1. Al<sub>4</sub>AsSb<sub>3</sub> in I-42m, neutral As on the Al site (AsAl) (site 2 of 2), vs. pure elements, 32 atoms/cell: optB86b-vdW (remark: doubtful: it includes the strain energy of another functional's geometry) energy of formation 1.62 eV